Simulation summary

r²SCAN+D3(BJ)-ATM run on InAl4AsSb4 in R3m finished: mean atomic volume = 29 Å^3/atom
DFT-PBEsol run on HfZrN2O in I4mm (remark: doubtful: it relaxed to a cell whose proportions differ from the given one's by over 8%) finished: mean atomic volume = 17 Å^3/atom